First-principles data

Formula	Space group	System	Method	Remark	Result
IrAl	Pm-3m	O at a vacancy of Ir near Ir on Al's site	r2SCAN + defect scattering theory	not checked against measurements; spin-orbit coupling would change it	dilute-limit defect resistivity per at.% 111 μΩ cm per at.%
Ta2Si	I4/mcm	interstitial N next to a vacancy of Ta	PBEsol + defect scattering theory	not checked against measurements; spin-orbit coupling would change it	direction-averaged residual resistivity per atomic percent in the dilute limit 73.8 μΩ cm per at.%
Zr₂Si	I4/mcm	vacant Zr site adjacent to a N interstitial	RPBE + defect scattering theory	not checked against measurements	direction-averaged residual resistivity per atomic percent in the dilute limit 64.7 μΩ cm per at.%
Nb₃Al	Pm3̄n	defect formed when C substituted on the Nb site rearranges	RPBE + defect scattering theory	not checked against measurements; the lattice has imaginary phonons in one or more functionals; may not be converged with the cell's size; a host atom left its site as it relaxed; may depend on the cell's size	dilute-limit defect resistivity per at.% 62.3 μΩ cm per at.%
Al3V	I4/mmm	interstitial O next to a vacancy of V, D022 structure	LAK + defect scattering theory	not checked against measurements; only the initial slope, as a whole at.% may add far less	direction-averaged residual resistivity per atomic percent in the dilute limit 156 μΩ cm per at.%
Mo5Si3	I4/mcm	interstitial N next to a vacancy of Mo, vacancy on the 16k Mo site, in a hole beside the vacant site	r2SCAN + defect scattering theory	not checked against measurements	direction-averaged residual resistivity per atomic percent in the dilute limit 58.5 μΩ cm per at.%; specific residual resistivity along the a axis (dilute limit) 56.7 μΩ cm per at.%; residual resistivity increase per at.% of defects along [001], dilute limit 62.2 μΩ cm per at.%
TaSi₂	P6₂22	vacant Ta site adjacent to a H interstitial	r2SCAN + defect scattering theory	not checked against measurements	direction-averaged residual resistivity per atomic percent in the dilute limit 65.5 μΩ cm per at.%; specific residual resistivity along the a axis (dilute limit) 81.6 μΩ cm per at.%; residual resistivity increase per at.% of defects along [001], dilute limit 33.3 μΩ cm per at.%
CuAl₂	I4/mcm	vacant Al site adjacent to a F interstitial	PBEsol + defect scattering theory	not checked against measurements	direction-averaged residual resistivity per atomic percent in the dilute limit 11.1 μΩ cm per at.%
NiSi	Pnma	N at a vacancy of Ni near Ni on Si's site	r2SCAN + defect scattering theory	not checked against measurements; another form has nearly the same energy	direction-averaged residual resistivity per atomic percent in the dilute limit 34.6 μΩ cm per at.%; specific residual resistivity along the a axis (dilute limit) 25.6 μΩ cm per at.%; Δρ0,b/c in the dilute limit 32.4 μΩ cm per at.%; residual resistivity increase per at.% of defects along [001], dilute limit 45.7 μΩ cm per at.%
NiAl	Pm3̄m	O at a vacancy of Ni near Ni on Al's site	RPBE + defect scattering theory	not checked against measurements	dilute-limit defect resistivity per at.% 15.5 μΩ cm per at.%
Al₂Ti	Cmmm	Cl at a vacancy of Ti near Ti on Al's site, replacing one 4j Al atom, with the a axis shorter than b	PBEsol + defect scattering theory	not checked against measurements	direction-averaged residual resistivity per atomic percent in the dilute limit 90.3 μΩ cm per at.%
TiSi₂	Fddd	single additional P atom, on the Si sublattice, displacing the host Si, axes ordered a < b < c	r2SCAN + defect scattering theory	not checked against measurements; a host atom left its site as it relaxed; probably only metastable against splitting into two defects	direction-averaged residual resistivity per atomic percent in the dilute limit 11.0 μΩ cm per at.%; specific residual resistivity along the a axis (dilute limit) 9.33 μΩ cm per at.%; Δρ0,b/c in the dilute limit 12.3 μΩ cm per at.%; residual resistivity increase per at.% of defects along [001], dilute limit 11.4 μΩ cm per at.%
PtSi	Pnma	off-center Cl on the Pt site	LAK + defect scattering theory	not checked against measurements; the crystal distorts easily, so it may depend on the cell; another form may be the real one	direction-averaged residual resistivity per atomic percent in the dilute limit 62.1 μΩ cm per at.%
Al₃Ni	Pnma	vacant Al site adjacent to an O interstitial, vacancy at the Al 8d Wyckoff position	r2SCAN + defect scattering theory	not checked against measurements; only metastable, as the same atoms are lower as a pair; another form has nearly the same energy	direction-averaged residual resistivity per atomic percent in the dilute limit 37.6 μΩ cm per at.%; specific residual resistivity along the a axis (dilute limit) 42.1 μΩ cm per at.%; Δρ0,b/c in the dilute limit 32.0 μΩ cm per at.%; residual resistivity increase per at.% of defects along [001], dilute limit 38.7 μΩ cm per at.%
Rh₂Si	Pnma	vacant Rh site adjacent to a C interstitial, Rh vacancy (4c, nearest neighbour Si at 2.39 Å)	PBEsol + defect scattering theory	not checked against measurements	direction-averaged residual resistivity per atomic percent in the dilute limit 61.4 μΩ cm per at.%
Al₃Nb	I4/mmm	single additional Nb atom, on the Al sublattice, displacing the host Al, D0_22 type	r2SCAN + defect scattering theory	not checked against measurements; only the initial slope, as a whole at.% may add far less; less reliable, as a host atom has left its site; may not be converged with the cell's size	direction-averaged residual resistivity per atomic percent in the dilute limit 426 μΩ cm per at.%; specific residual resistivity along the a axis (dilute limit) 440 μΩ cm per at.%; residual resistivity increase per at.% of defects along [001], dilute limit 397 μΩ cm per at.%
Pd₂Al₃	P3̄m1	C at a vacancy of Pd near Pd on Al's site, in place of one Al atom on the 2d site	LAK + defect scattering theory	not checked against measurements; less reliable, as a host atom has left its site	direction-averaged residual resistivity per atomic percent in the dilute limit 43.9 μΩ cm per at.%
Pt₂Si	I4/mmm	defect formed when N substituted on the Pt site rearranges	r2SCAN + defect scattering theory	not checked against measurements; a host atom left its site as it relaxed	direction-averaged residual resistivity per atomic percent in the dilute limit 19.6 μΩ cm per at.%; specific residual resistivity along the a axis (dilute limit) 24.9 μΩ cm per at.%; residual resistivity increase per at.% of defects along [001], dilute limit 9.08 μΩ cm per at.%
Cu₂Al₃	P3̄m1	Cl interstitial, one host Cu atom pushed out of its lattice position	r2SCAN + defect scattering theory	not checked against measurements; less reliable, as a host atom has left its site	direction-averaged residual resistivity per atomic percent in the dilute limit 33.0 μΩ cm per at.%; specific residual resistivity along the a axis (dilute limit) 29.8 μΩ cm per at.%; residual resistivity increase per at.% of defects along [001], dilute limit 39.3 μΩ cm per at.%
Al5Mo	R-3c	interstitial O next to a vacancy of Mo	PBEsol + defect scattering theory	not checked against measurements	direction-averaged residual resistivity per atomic percent in the dilute limit 105 μΩ cm per at.%
Al₂Y	Fd3̄m	vacant Al site adjacent to a N interstitial	LAK + defect scattering theory	not checked against measurements	dilute-limit defect resistivity per at.% 56.3 μΩ cm per at.%
AuAl	P2₁/m	vacant Al site adjacent to a N interstitial, vacancy on the 2e Al site whose nearest neighbor is Au at 2.59 Å, in a hole beside the vacant site, cell with β = 92°	PBEsol + defect scattering theory	not checked against measurements; only metastable, as the same atoms are lower as a pair	direction-averaged residual resistivity per atomic percent in the dilute limit 32.3 μΩ cm per at.%
Al₈Mo₃	C2/m	off-center Cl on the Al site, Wyckoff 4i Al site, nearest atom Al at 2.65 Å, cell angle β = 101°	PBEsol + defect scattering theory	not checked against measurements; only the initial slope, as a whole at.% may add far less; may not be converged with the cell's size	direction-averaged residual resistivity per atomic percent in the dilute limit 11700 μΩ cm per at.%
Al3Zr	I4/mmm	interstitial C next to a vacancy of Zr, D023 structure	PBEsol + defect scattering theory	not checked against measurements; another form has nearly the same energy	direction-averaged residual resistivity per atomic percent in the dilute limit 38.6 μΩ cm per at.%
Al₃Lu	Pm3̄m	vacant Al site adjacent to a N interstitial	LAK + defect scattering theory	not checked against measurements	dilute-limit defect resistivity per at.% 19.7 μΩ cm per at.%